Calculated properties

| Compound | Space group | System | Theory | E<sub>ZPL</sub> (hole capture, initial charge 0) [eV] | Reorganization energy for hole capture by the q = 0 defect [eV] | Average phonon energy ⟨ħω⟩ for hole trapping at a defect of charge 0 [meV] | Huang–Rhys factor (lower bound) for hole capture in the 0 charge state | Classical nonradiative hole-trapping barrier (defect charge 0 before capture) [eV] |
|---|---|---|---|---|---|---|---|---|
| tetragonal ordered Ga<sub>0.5</sub>Al<sub>0.5</sub>Sb | P-4m2 | V<sub>Sb</sub> | HSE | 0.64 | 0.34 | 15 | 22.2 | 0.07 |